Compound  Symmetry  Functional  Result
FeSi26C27  F-43m  r²SCAN  shear modulus 174 GPa; Young's modulus 414 GPa
Mn3Co3Ga2  Pmmm  r²SCAN  current spin polarization (I_maj − I_min)/(I_maj + I_min) 65 %; minimum plasma frequency over all directions 3.79 eV; largest principal plasma frequency 4.20 eV; ρ × λ 14.3 10⁻¹⁶ Ω m²; product of bulk resistivity and mean free path along the most favourable axis 13.2 10⁻¹⁶ Ω m²; highest ρλ among the transport axes 15.3 10⁻¹⁶ Ω m²